Computed values

## Cs2CoSiO4 (space group Cmc21)
r2SCAN+U results
lowest optical vibration at Γ: 49 cm⁻¹